Relaxed structures from a DFT study of these cases:
- C on O's site with added H near the interface of amorphous Al2O3 on amorphous InGaZnO4
- C on O's site near the interface of amorphous Al2O3 on amorphous InGaZnO4

They can include metastable forms and reference structures, such as a clean host or a free molecule. Learned potentials proposed many of the starting structures, and made any amorphous part.

A periodic cell (Al52CGa20In20O157Zn20, charge +4), relaxed in r2SCAN:
270
Lattice="11 0 0 0 11 0 0 0 25.6374" pbc="T T T"
O 7.494 9.297 0.08
O 0.488 10.06 0.299
In 2.543 3.865 0.408
In 9.419 9.659 0.569
Zn 3.423 0.516 0.804
O 5.758 7.114 0.751
Zn 6.252 10.463 0.807
Ga 5.684 5.217 1.105
In 0.038 6.179 1.078
O 5.821 3.075 1.19
O 9.266 4.341 1.171
In 3.649 7.446 1.175
O 3.829 5.298 1.286
O 1.444 7.715 1.294
Zn 10.814 3.157 1.425
O 10.874 1.275 1.544
O 3.337 9.793 1.747
O 2.904 2.155 1.766
Zn 1.446 9.544 2.01
O 1.011 4.557 2.12
O 5.762 0.07 2.503
Ga 6.095 1.919 2.546
O 8.961 10.39 2.489
O 6.598 5.329 2.825
O 9.776 6.552 2.777
O 7.992 7.854 2.834
Zn 8.511 4.894 2.917
Ga 10.284 0.529 3.094
O 4.394 7.563 3.185
C 9.161 7.633 3.183
O 7.747 1.721 3.298
Ga 3.018 1.949 3.577
O 0.39 9.977 3.563
Ga 1.85 4.705 3.689
In 4.28 9.736 3.671
O 4.865 2.391 3.89
Zn 5.42 4.383 4.007
In 7.433 10.664 4.065
O 3.631 4.87 4.339
In 6.261 7.244 4.257
O 3.038 0.336 4.421
Ga 10.106 8.848 4.441
O 1.756 3.007 4.475
O 9.402 4.191 4.486
Zn 3.222 6.872 4.616
O 10.255 1.369 4.704
O 6.045 9.274 4.667
Zn 8.314 2.487 4.941
O 1.484 5.913 5.037
Zn 1.643 10.068 5.039
O 3.005 8.73 5.188
Zn 10.922 3.154 5.368
O 6.603 3.721 5.439
O 7.915 6.884 5.461
O 8.956 9.962 5.478
Ga 5.548 2.202 5.703
O 6.711 0.814 5.813
O 10.887 8.29 6.016
O 4.963 6.659 6.052
In 8.454 5.009 6.172
In 2.815 4.217 6.272
O 3.886 2.305 6.498
Zn 0.487 6.437 6.643
O 1.045 10.781 6.747
In 9.981 0.562 6.769
O 9.243 2.635 6.759
Zn 2.933 0.629 6.856
O 0.845 3.971 6.94
In 3.994 8.226 7.023
In 8.81 8.165 6.99
O 4.323 10.308 7.312
O 9.7 6.194 7.497
Zn 5.658 5.541 7.557
O 1.907 7.557 7.644
Ga 0.872 9.139 7.747
In 6.437 10.782 7.684
O 4.027 4.484 7.916
O 7.372 4.603 7.899
O 7.035 8.759 7.912
O 8.45 0.351 8.219
O 5.98 1.899 8.371
In 7.977 2.614 8.485
Ga 4.303 2.724 8.521
O 10.187 8.977 8.567
In 0.256 3.371 8.832
O 3.223 1.194 8.887
O 10.903 1.256 8.909
Zn 8.562 5.562 9.146
O 4.215 8.324 9.127
Ga 3.839 10.206 9.241
O 1.94 9.782 9.255
O 5.883 6.156 9.415
O 9.409 3.845 9.629
Zn 2.276 7.561 9.621
Zn 1.519 0.632 9.789
In 6.307 8.199 9.802
O 5.623 10.491 9.842
O 1.78 3.927 10.044
In 9.437 0.191 10.157
Ga 10.045 7.939 10.152
O 8.348 7.115 10.259
O 4.553 3.372 10.354
O 0.515 6.916 10.417
Zn 6.004 1.352 10.516
O 7.905 1.714 10.477
Ga 4.729 5.252 10.495
O 3.205 6.352 10.83
Ga 2.905 2.954 11.227
O 9.705 9.406 11.236
O 2.1 1.344 11.486
In 9.13 2.949 11.685
In 1.252 5.324 11.663
O 3.38 9.335 11.788
O 10.159 1.008 11.993
Zn 7.557 6.362 12.043
Ga 4.207 7.498 12.017
O 5.882 8.486 11.989
O 5.431 5.919 12.14
O 5.162 1.241 12.237
O 10.983 3.605 12.274
O 8.138 4.613 12.433
Zn 4.962 10.345 12.367
O 2.84 4.128 12.611
Ga 0.818 1.239 12.803
Ga 9.766 9.022 13.035
O 8.284 7.834 13.248
Ga 2.233 9.121 13.247
O 0.483 8.292 13.361
Zn 4.356 4.828 13.501
O 3.179 7.362 13.502
O 0.488 5.59 13.619
Ga 5.984 1.967 13.675
O 7.872 2.138 13.663
Ga 6.66 8.482 13.816
O 1.435 10.764 13.764
O 5.904 3.768 14.009
Al 10.977 3.956 14.072
Al 7.714 4.088 14.064
O 6.209 10.232 14.089
O 0.506 2.205 14.352
O 9.492 10.1 14.503
Al 0.586 6.995 14.584
In 9.315 1.198 14.925
O 9.346 3.782 14.889
O 7.412 5.617 15.04
O 2.994 9.257 15.075
O 5.689 7.64 15.249
O 4.076 5.704 15.342
Al 3.549 7.531 15.316
O 5.333 1.475 15.379
O 10.149 7.3 15.54
Al 1.798 10.465 15.519
O 1.896 6.765 15.697
Al 6.163 10.951 15.707
O 2.995 3.372 15.762
Al 5.775 5.755 15.847
O 0.621 4.212 15.919
Al 9.764 9.044 15.939
Al 2.372 5.038 16.031
Al 8.611 6.541 16.018
Al 1.319 2.478 16.069
O 7.811 0.349 16.273
O 2.154 0.959 16.286
O 8.142 8.316 16.313
Al 4.557 2.784 16.376
O 0.37 9.716 16.37
O 10.478 1.92 16.645
Al 9.781 3.644 16.711
O 5.697 4.142 16.779
O 5.497 9.778 16.838
Al 6.491 8.258 16.953
O 8.934 5.218 17.184
O 8.054 2.866 17.283
O 3.883 7.685 17.266
O 6.641 6.421 17.389
Al 7.254 4.394 17.606
Al 7.861 1.207 17.825
O 2.342 5.244 17.806
O 2.667 10.162 17.786
O 4.233 1.924 17.88
Al 4.132 9.322 17.854
O 1.514 2.589 18.048
Al 2.574 1.032 18.127
Al 0.914 9.592 18.088
Al 2.684 6.881 18.32
O 10.351 3.636 18.538
O 1.282 7.907 18.55
Al 10.85 1.825 18.626
O 6.448 0.566 18.695
O 6.756 8.518 18.74
O 10.169 9.136 18.675
Al 1.203 4.27 18.784
O 0.804 0.228 18.86
O 9.261 0.9 18.851
Al 7.221 6.81 19.158
O 7.448 4.749 19.34
O 8.975 6.813 19.332
Al 5.03 1.519 19.425
Al 9.441 5.039 19.362
Al 10.677 7.501 19.404
O 0.226 5.691 19.534
O 4.547 9.351 19.654
Al 9.454 10.367 19.705
Al 6.368 9.985 19.803
O 3.322 0.888 19.888
O 3.538 6.717 19.873
O 2.201 4.099 20.285
O 5.874 2.827 20.432
O 5.997 6.417 20.406
O 0.463 1.975 20.463
O 7.967 10.165 20.558
Al 0.929 0.247 20.745
Al 4.845 7.777 20.735
Al 6.115 4.643 20.753
O 5.541 0.338 20.93
O 2.024 9.793 20.909
Al 3.025 5.478 21.024
Al 3.718 10.468 20.952
O 9.567 4.715 21.109
O 0.001 7.66 21.132
O 10.389 10.471 21.154
Al 1.451 2.993 21.44
O 6.18 8.768 21.53
Al 6.476 1.67 21.704
Al 0.097 5.803 21.656
O 4.438 4.654 21.78
Al 1.641 8.187 21.801
O 1.858 6.346 21.981
O 3.615 8.219 22.023
Al 7.628 9.507 22.149
O 8.176 2.086 22.204
Al 8.689 3.82 22.275
O 7.1 4.659 22.298
O 2.778 2.39 22.475
O 0.639 4.09 22.473
O 0.952 0.496 22.629
O 3.828 10.864 22.797
Al 4.186 3.318 22.925
Al 10.647 10.19 22.883
O 9.11 9.033 23.034
O 5.571 2.193 23.156
O 7.075 10.964 23.163
Al 2.472 0.855 23.325
O 10.349 6.06 23.307
O 0.819 8.877 23.377
Al 6.648 5.692 23.643
Al 4.13 7.992 23.665
Al 5.33 10.829 23.736
Al 8.346 1.153 23.758
O 5.276 6.696 23.794
Al 9.47 7.445 23.802
O 9.307 3.788 23.946
Al 0.056 4.366 24.078
O 7.777 6.985 24.156
O 9.869 0.347 24.313
O 5.329 9.163 24.347
O 4.105 3.417 24.692
O 2.873 8.042 24.875
O 2.163 0.781 25.016
Al 6.498 7.941 25.028
O 7.54 2.007 25.091
Al 5.667 2.492 25.095
O 6.657 4.627 25.1
Al 1.139 8.473 25.107
O 0.482 2.807 25.174
O 1.112 5.274 25.193
O 5.158 0.708 25.315
Al 0.425 0.966 25.431
Ga 8.245 3.697 25.444
O 10.278 7.802 25.399

A periodic cell (Al52CGa20In20O157Zn20), relaxed in r2SCAN:
270
Lattice="11 0 0 0 11 0 0 0 25.6374" pbc="T T T"
O 7.612 9.515 0.203
Ga 8.321 3.724 0.274
O 0.28 9.894 0.267
In 2.632 3.921 0.499
Zn 6.879 0.241 0.63
Zn 3.61 0.481 0.696
O 5.738 7.195 0.662
O 9.066 5.314 0.999
In 0.024 6.059 0.982
Ga 5.727 5.301 1.095
In 3.609 7.515 1.108
O 1.373 7.668 1.134
In 9.406 9.054 1.124
O 5.869 3.225 1.163
O 3.868 5.391 1.322
O 3.092 2.177 1.612
O 9.062 2.681 1.618
O 3.322 9.729 1.591
Zn 10.977 2.87 1.657
O 0.395 0.952 1.762
Zn 1.448 9.586 1.887
O 5.607 0.315 2.144
O 0.942 4.471 2.152
Ga 5.787 2.084 2.552
O 8.827 10.556 2.651
C 9.434 7.587 2.798
O 6.447 5.554 2.881
Zn 8.495 5.814 2.878
O 4.382 7.701 3.124
Ga 10.427 0.299 3.174
Ga 2.889 2.023 3.414
In 4.397 9.893 3.429
Zn 8.804 2.823 3.532
O 0.501 9.762 3.593
O 7.119 1.961 3.829
O 1.1 6.754 3.763
O 4.62 2.71 3.876
Ga 1.341 4.878 3.947
Zn 5.029 4.712 4.005
O 3.032 0.358 4.117
Ga 10.791 8.026 4.142
O 9.245 4.534 4.228
O 1.655 2.983 4.326
Zn 2.951 7.128 4.33
In 6.132 7.365 4.329
O 6.186 9.447 4.374
In 7.621 10.935 4.427
O 10.056 1.494 4.505
O 3.208 5.183 4.544
Zn 1.757 10.228 5.037
O 3.073 8.838 5.182
O 7.933 6.998 5.257
Ga 5.738 2.378 5.498
O 6.191 4.191 5.546
Zn 0.088 2.822 5.619
O 0.797 4.819 5.833
O 8.944 10.12 5.833
In 8.287 5.013 5.978
O 10.85 8.153 5.965
O 6.69 0.939 6.101
O 5.085 6.788 6.106
In 2.767 3.97 6.304
O 4.126 2.262 6.54
Zn 0.358 6.413 6.775
In 8.775 8.239 6.815
O 0.999 10.704 6.766
In 3.972 8.256 6.997
In 9.948 0.456 7.054
Zn 2.752 0.86 7.105
O 1.468 2.485 7.147
O 9.713 2.575 7.117
Zn 5.636 5.346 7.365
O 9.494 6.221 7.432
O 4.235 10.356 7.387
O 1.883 7.503 7.622
Ga 0.862 9.079 7.705
O 7.436 4.45 7.812
In 6.377 10.834 7.821
O 7.019 8.809 7.882
O 3.953 4.471 7.967
O 8.377 0.388 8.497
In 8.029 2.57 8.545
Ga 4.341 2.696 8.5
O 10.178 8.925 8.505
O 6.014 1.907 8.658
In 0.23 3.071 8.76
Zn 8.55 5.526 9.044
O 3.273 1.161 9.089
O 4.231 8.287 9.123
O 10.861 1.022 9.285
O 5.904 6.061 9.276
O 1.944 9.676 9.267
Ga 3.851 10.173 9.276
Zn 2.238 7.584 9.608
O 9.45 3.838 9.661
In 6.311 8.098 9.697
Zn 1.559 0.454 9.944
O 1.645 3.905 10.001
O 5.605 10.449 9.989
Ga 9.99 7.955 10.099
O 8.318 7.085 10.229
Ga 4.668 5.253 10.342
O 4.485 3.385 10.363
O 0.464 6.941 10.414
In 9.316 0.224 10.473
Zn 5.946 1.456 10.586
O 7.89 1.771 10.699
O 3.166 6.356 10.78
Ga 2.82 2.97 11.156
O 9.732 9.376 11.302
O 2.052 1.36 11.553
In 1.2 5.332 11.609
In 9.145 3.069 11.705
O 3.393 9.324 11.774
O 5.399 5.891 12.02
Zn 7.485 6.366 11.983
Ga 4.209 7.477 11.965
O 5.912 8.423 11.976
Zn 5.067 10.316 12.207
O 5.122 1.24 12.288
O 10.969 3.662 12.291
O 10.056 1.014 12.465
O 2.798 4.154 12.548
O 8.099 4.657 12.467
Ga 0.865 1.24 12.923
Ga 9.8 8.929 13.103
O 8.299 7.776 13.253
Ga 2.294 9.119 13.269
Zn 4.326 4.839 13.419
O 0.543 8.281 13.404
O 3.234 7.355 13.493
O 0.571 5.617 13.639
Ga 5.929 2.014 13.698
O 7.795 2.197 13.762
Ga 6.68 8.463 13.793
O 1.502 10.754 13.823
O 5.864 3.822 14.026
O 6.271 10.222 14.043
Al 0.054 3.996 14.088
Al 7.719 4.084 14.087
O 0.798 2.377 14.33
Al 0.642 6.997 14.639
O 9.518 9.991 14.572
In 9.305 1.103 14.773
O 9.408 3.815 14.852
O 7.441 5.6 15.057
O 3.094 9.252 15.069
O 5.715 7.623 15.223
O 4.11 5.701 15.318
Al 3.627 7.525 15.306
O 5.329 1.457 15.393
O 10.2 7.271 15.603
Al 1.916 10.46 15.566
O 1.965 6.785 15.738
Al 6.19 10.933 15.661
O 3.053 3.388 15.771
Al 5.802 5.72 15.831
O 0.671 4.252 15.992
Al 2.447 5.048 16.048
Al 8.639 6.517 16.038
Al 1.382 2.503 16.053
Al 9.822 9.014 16.061
O 7.834 0.321 16.215
O 2.233 0.991 16.28
O 8.171 8.276 16.331
O 0.473 9.69 16.342
Al 4.584 2.775 16.394
O 10.499 1.878 16.496
Al 9.78 3.578 16.669
O 5.717 4.128 16.778
O 5.526 9.76 16.785
Al 6.507 8.234 16.933
O 8.048 2.833 17.236
O 8.923 5.168 17.187
O 3.95 7.676 17.274
O 6.639 6.41 17.371
Al 7.258 4.356 17.619
O 2.74 10.184 17.715
Al 7.886 1.169 17.767
O 2.509 5.208 17.823
Al 4.189 9.319 17.844
O 4.276 1.957 17.913
O 1.53 2.592 18.023
Al 2.627 1.06 18.124
Al 0.998 9.602 18.052
Al 2.722 6.878 18.309
O 10.318 3.534 18.479
O 1.369 7.962 18.534
O 10.181 9.114 18.518
O 6.47 0.55 18.629
Al 10.873 1.8 18.616
Al 1.158 4.307 18.643
O 6.744 8.52 18.708
O 0.859 0.219 18.806
O 9.306 0.835 18.755
O 0.128 5.761 18.884
Al 7.205 6.808 19.15
Al 9.458 5.069 19.196
O 7.466 4.771 19.326
O 8.947 6.859 19.313
Al 10.7 7.459 19.257
Al 5.109 1.541 19.454
O 4.552 9.358 19.631
Al 9.482 10.315 19.637
Al 6.377 9.989 19.785
O 3.322 0.919 19.88
O 3.453 6.749 19.923
O 1.899 4.235 20.328
O 0.453 1.93 20.416
O 5.994 2.825 20.428
O 5.951 6.412 20.353
O 7.995 10.181 20.493
Al 0.982 0.213 20.695
Al 4.838 7.779 20.743
Al 6.159 4.644 20.787
O 2.075 9.765 20.831
O 5.563 0.378 20.862
O 9.77 4.721 20.918
Al 3.752 10.502 20.924
Al 2.952 5.484 21.042
O 0.109 7.498 20.989
O 10.453 10.383 21.064
Al 1.319 2.986 21.461
O 6.194 8.803 21.459
O 4.383 4.591 21.62
Al 6.606 1.679 21.794
Al 0.051 5.79 21.79
Al 1.671 8.182 21.764
O 3.608 8.214 22.02
O 1.814 6.274 22.136
Al 7.606 9.618 22.122
O 8.279 2.338 22.222
O 7.202 4.863 22.297
Al 8.891 4.194 22.377
O 1.016 0.499 22.509
O 2.708 2.468 22.512
O 0.421 3.95 22.6
O 3.865 10.926 22.732
Al 4.159 3.392 22.907
Al 10.623 10.257 22.855
O 6.999 0.108 22.985
O 9.078 9.075 22.963
O 5.635 2.437 23.097
O 9.78 5.936 23.064
Al 2.48 0.853 23.316
O 0.798 8.892 23.264
O 5.043 6.425 23.617
Al 6.606 5.765 23.715
Al 9.295 7.465 23.742
Al 4.151 7.888 23.65
Al 5.354 10.811 23.696
Al 8.709 1.696 23.842
O 10.011 0.513 24.168
O 9.337 3.516 24.179
O 7.598 7.182 24.191
Al 0.135 3.851 24.297
O 5.369 9.118 24.251
O 4.096 3.499 24.673
O 2.834 8.029 24.787
O 2.166 0.504 24.976
Al 5.727 2.643 24.999
Al 1.054 8.416 25.004
O 5.183 0.825 25.144
O 6.742 4.623 25.107
O 1.092 5.066 25.123
O 7.511 1.948 25.154
O 10.324 7.641 25.174
Al 6.587 8.239 25.209
O 0.573 2.53 25.359
Al 0.46 0.712 25.531

A periodic cell (Al52CGa20In20O157Zn20, charge -2), relaxed in r2SCAN:
270
Lattice="11 0 0 0 11 0 0 0 25.6374" pbc="T T T"
O 7.603 9.536 0.158
O 0.25 9.927 0.241
In 2.528 3.991 0.512
Ga 8.127 3.471 0.577
O 5.667 7.235 0.561
Zn 6.961 0.251 0.714
Zn 3.551 0.552 0.685
O 8.776 5.092 0.974
Ga 5.72 5.376 1.015
In 3.561 7.545 1.079
O 1.44 7.729 1.118
O 6.099 3.213 1.185
In 10.846 6.186 1.217
In 9.322 8.978 1.195
O 3.869 5.395 1.273
O 3.189 2.252 1.644
O 3.314 9.843 1.617
Zn 10.987 2.921 1.675
O 0.482 0.989 1.771
O 9.129 2.468 1.771
Zn 1.41 9.6 1.859
O 0.963 4.487 2.204
O 5.795 0.294 2.341
O 8.737 10.7 2.494
Ga 5.773 2.111 2.585
C 9.571 7.398 2.59
O 6.369 5.574 2.845
Zn 8.425 5.826 2.839
Ga 10.363 0.329 3.064
O 4.354 7.72 3.086
Ga 2.847 2.046 3.428
O 0.403 9.782 3.544
In 4.283 9.898 3.492
Zn 8.842 2.848 3.636
O 7.112 2.092 3.874
O 4.601 2.715 3.896
O 1.171 6.776 3.919
Zn 5.023 4.717 3.975
Ga 1.382 4.923 3.983
Ga 10.701 7.958 4.023
O 2.962 0.411 4.203
In 7.412 10.921 4.182
O 9.304 4.544 4.296
In 6.11 7.359 4.29
O 1.646 3.024 4.362
Zn 2.997 7.138 4.358
O 10.126 1.454 4.532
O 6.035 9.422 4.49
O 3.249 5.165 4.589
Zn 1.62 10.216 5.005
O 3.018 8.902 5.159
O 7.799 6.935 5.358
Ga 5.752 2.432 5.494
Zn 0.136 2.962 5.649
O 6.171 4.249 5.569
O 8.757 10.061 5.576
O 0.866 4.876 5.926
O 10.741 8.208 5.896
O 6.64 0.925 6.003
In 8.306 5.013 6.013
O 4.989 6.833 6.09
In 2.819 4.037 6.38
In 9.809 0.546 6.507
O 4.171 2.326 6.599
Zn 0.339 6.522 6.71
In 8.724 8.26 6.721
O 0.874 10.773 6.74
In 3.901 8.318 6.966
Zn 2.752 0.916 7.075
O 9.759 2.628 7.064
O 1.522 2.516 7.179
Zn 5.652 5.409 7.322
O 4.198 10.414 7.353
O 9.499 6.285 7.469
O 1.806 7.644 7.623
In 6.369 10.841 7.712
O 7.443 4.433 7.833
Ga 0.795 9.222 7.774
O 7.075 8.865 7.92
O 4.013 4.51 8.064
O 8.458 0.43 8.177
In 8.096 2.556 8.519
Ga 4.41 2.698 8.547
O 10.125 9.04 8.625
O 6.081 1.878 8.673
In 0.258 3.044 8.778
Zn 8.575 5.502 9.048
O 3.308 1.176 9.124
O 4.202 8.341 9.089
O 5.913 6.125 9.231
Ga 3.862 10.233 9.243
O 1.932 9.751 9.291
O 10.923 1.154 9.617
Zn 2.24 7.638 9.595
O 9.459 3.797 9.668
In 6.295 8.138 9.698
O 5.645 10.423 9.93
O 1.702 3.88 10.006
In 9.349 10.925 10.013
Zn 1.622 0.487 10.085
Ga 9.988 7.887 10.124
Ga 4.658 5.268 10.246
O 8.322 7.047 10.249
O 4.543 3.396 10.386
O 0.49 6.925 10.404
Zn 6.093 1.33 10.585
O 8.051 1.506 10.616
O 3.183 6.387 10.743
Ga 2.882 2.969 11.182
O 9.752 9.353 11.301
In 1.22 5.306 11.585
O 2.176 1.359 11.687
In 9.228 2.837 11.7
O 3.382 9.332 11.806
O 5.429 5.898 11.964
Zn 7.516 6.243 11.959
Ga 4.218 7.474 11.95
O 5.898 8.45 11.962
O 5.192 1.227 12.262
O 10.985 3.655 12.26
Zn 5.042 10.314 12.264
O 8.128 4.504 12.386
O 2.84 4.198 12.533
O 10.123 1.051 12.768
Ga 0.949 1.245 13.037
Ga 9.802 8.914 13.095
O 8.306 7.727 13.215
Ga 2.31 9.113 13.316
Zn 4.37 4.873 13.388
O 0.56 8.27 13.411
O 3.275 7.339 13.497
O 0.601 5.601 13.628
Ga 5.922 2.02 13.706
O 7.775 2.159 13.79
Ga 6.695 8.427 13.758
O 1.544 10.736 13.92
O 5.878 3.832 14.018
Al 0.088 3.978 14.046
Al 7.765 4.032 14.044
O 6.267 10.182 14.044
O 1.017 2.497 14.335
Al 0.667 6.971 14.633
O 9.5 9.916 14.586
In 9.316 1.051 14.78
O 9.458 3.788 14.823
O 7.479 5.561 15.014
O 3.128 9.215 15.103
O 5.748 7.589 15.209
O 4.14 5.679 15.331
Al 3.663 7.491 15.315
O 5.323 1.431 15.395
O 10.221 7.221 15.594
O 1.992 6.765 15.729
Al 1.961 10.418 15.665
Al 6.196 10.906 15.655
O 3.087 3.391 15.843
Al 5.841 5.658 15.806
Al 8.655 6.472 16.026
Al 9.844 8.958 16.048
Al 1.424 2.51 16.084
O 0.684 4.259 16.076
Al 2.471 5.043 16.083
O 7.837 0.28 16.216
O 2.253 0.984 16.32
O 8.201 8.226 16.345
Al 4.6 2.738 16.432
O 0.472 9.651 16.387
O 10.547 1.864 16.46
Al 9.833 3.566 16.648
O 5.755 4.079 16.776
O 5.535 9.727 16.775
Al 6.524 8.199 16.918
O 8.081 2.782 17.211
O 8.931 5.127 17.167
O 6.661 6.37 17.347
O 3.975 7.645 17.291
Al 7.298 4.297 17.614
O 2.731 10.138 17.69
Al 7.891 1.131 17.768
Al 4.202 9.295 17.845
O 4.28 1.918 17.944
O 2.54 5.212 17.857
O 1.545 2.585 18.061
Al 0.992 9.572 18.108
Al 2.625 1.034 18.163
Al 2.76 6.87 18.358
O 10.313 3.504 18.48
O 6.473 0.516 18.628
Al 10.883 1.792 18.633
Al 1.164 4.31 18.634
O 1.382 7.925 18.556
O 10.2 9.087 18.587
O 9.323 0.805 18.741
O 6.77 8.489 18.69
O 0.871 0.221 18.815
O 0.11 5.738 18.854
Al 7.211 6.775 19.129
Al 9.467 5.022 19.229
O 7.491 4.704 19.321
O 8.945 6.808 19.333
Al 10.697 7.42 19.274
Al 5.094 1.47 19.484
O 4.565 9.317 19.614
Al 9.475 10.304 19.663
Al 6.377 9.944 19.788
O 3.329 0.83 19.897
O 3.47 6.746 19.98
O 1.869 4.281 20.342
O 5.944 6.356 20.297
O 0.444 1.947 20.439
O 5.958 2.782 20.429
O 7.985 10.183 20.499
Al 0.967 0.229 20.718
Al 6.142 4.596 20.765
Al 4.874 7.733 20.786
O 1.998 9.75 20.783
O 5.566 0.32 20.871
O 9.825 4.658 20.945
O 0.102 7.458 20.996
Al 3.724 10.374 20.984
Al 2.952 5.486 21.089
O 10.428 10.415 21.09
O 6.241 8.747 21.427
Al 1.289 3.034 21.479
O 4.368 4.548 21.628
Al 6.586 1.637 21.8
Al 0.083 5.782 21.849
Al 1.629 8.211 21.765
O 3.628 8.439 21.952
Al 7.59 9.626 22.135
O 8.227 2.323 22.174
O 1.867 6.359 22.169
O 7.168 4.866 22.257
O 2.689 2.445 22.447
Al 8.847 4.215 22.375
O 1.011 0.486 22.518
O 0.579 4.079 22.679
O 3.862 10.968 22.774
Al 4.117 3.347 22.908
Al 10.599 10.265 22.884
O 6.973 0.108 22.989
O 9.742 5.95 23.034
O 9.056 9.078 22.967
O 5.588 2.383 23.108
Al 2.462 0.881 23.315
O 5.02 6.584 23.306
O 0.78 8.907 23.255
Al 6.505 5.799 23.636
Al 4.133 8.025 23.592
Al 8.756 1.782 23.803
Al 9.264 7.462 23.755
Al 5.351 10.905 23.757
O 9.353 3.514 24.032
O 10.005 0.553 24.148
O 7.55 7.168 24.17
O 5.365 9.19 24.235
Al 0.059 3.961 24.346
O 3.978 3.424 24.675
O 2.829 8.085 24.728
O 2.145 0.584 24.976
Al 5.704 2.73 24.981
O 6.403 4.613 24.961
Al 1.017 8.408 25.015
O 7.547 1.978 25.137
O 10.312 7.647 25.141
Al 6.577 8.284 25.166
O 5.222 0.874 25.25
O 0.919 5.17 25.274
O 0.528 2.59 25.368
Al 0.436 0.743 25.536
